First-principles data

| compound | space group | system | theory | remark | result |
|---|---|---|---|---|---|
| Sc₃S | Cmcm | -1.5% uniaxial strain along [010] | MACE-MPA-0 (machine-learned potential) | - | energy relative to the unstrained cell 0.847 meV/atom; uniaxial stress, positive in tension -0.930 GPa |
| Mg2Hg6S5Se3 | P3m1 | -2.4% biaxial strain in the (11-20) plane | r2SCAN meta-GGA | - | energy relative to the unstrained cell 6.303 meV/atom; mean in-plane stress, positive in tension -1.535 GPa |
| Cd₂Zn₄STe₂Se₃ | Cm | -3% biaxial strain in the (001) plane, other dimensions held | Stillinger-Weber (force field) | - | energy relative to the unstrained cell 25.20 meV/atom; mean in-plane stress, positive in tension -5.600 GPa |
| C4H8N2O2Se | P-1 | +0.5% biaxial strain in the (010) plane | HSE06+D3 | doubtful: the result may have an error that comes from the set-up or the analysis | energy relative to the unstrained cell -0.107 meV/atom |
| Mn₃FeCo₂Ni₆ | Pmm2 | +1% biaxial strain in the (001) plane | PET-OMat-S (machine-learned potential) | - | energy relative to the unstrained cell 2.342 meV/atom; mean in-plane stress, positive in tension 3.268 GPa |
| NaFeAlH₆ | P312 | +1.5% biaxial strain in the (0001) plane | r2SCAN meta-GGA | - | energy relative to the unstrained cell 2.091 meV/atom; mean in-plane stress, positive in tension 2.647 GPa |
| AuCuBr₆ | R3̄ | -3% biaxial strain in the (0001) plane, other dimensions held | DFT (PBEsol) | - | energy relative to the unstrained cell 6.804 meV/atom; mean in-plane stress, positive in tension -1.466 GPa |
| Pb₃MgS₄ | P4/mmm | +2% biaxial strain in the (001) plane | DFT (PBEsol) | - | energy relative to the unstrained cell 8.686 meV/atom; mean in-plane stress, positive in tension 2.772 GPa |
| Mg₂PbCl₆ | P3̄1m | +3% biaxial strain in the (0001) plane | DFT (PBEsol) | - | energy relative to the unstrained cell 7.698 meV/atom; mean in-plane stress, positive in tension 1.698 GPa |
| indium bismuthide | P4/nmm | +2.4% biaxial strain in the (110) plane | PET-MAD-S 1.6 (machine-learned potential) | doubtful: it relaxed to a cell whose proportions differ from the given one's by over 8% | energy relative to the unstrained cell 2.952 meV/atom; mean in-plane stress, positive in tension 0.626 GPa |
| Ge₂S₃H₂ | R3̄ | +0.75% biaxial strain in the (0001) plane | r2SCAN+D3(BJ) | - | energy relative to the unstrained cell 0.049 meV/atom; mean in-plane stress, positive in tension 0.153 GPa |
| A15 V₃Sn | - | -0.5% biaxial strain in the (111) plane | r2SCAN+SOC | - | energy relative to the unstrained cell 0.264 meV/atom; mean in-plane stress, positive in tension -0.422 GPa |
| tantalum diarsenide | C2/m | +3% uniaxial strain along [010] | DFT (PBEsol) | - | energy relative to the unstrained cell 9.321 meV/atom; uniaxial stress, positive in tension 5.491 GPa |
| UBi₂O₆ | P3̄m1 | +1% biaxial strain in the (0001) plane | r2SCAN meta-GGA | - | energy relative to the unstrained cell 2.128 meV/atom; mean in-plane stress, positive in tension 2.433 GPa |
| CdHg₂S₂Se | R3m | -1.5% biaxial strain in the (0001) plane | r2SCAN+D4 | - | energy relative to the unstrained cell 3.562 meV/atom; mean in-plane stress, positive in tension -1.350 GPa |
| α-molybdenum(VI) oxide | Pnma | +0.8% biaxial strain in the (100) plane | r2SCAN+rVV10 | - | energy relative to the unstrained cell 1.049 meV/atom; mean in-plane stress, positive in tension 1.843 GPa |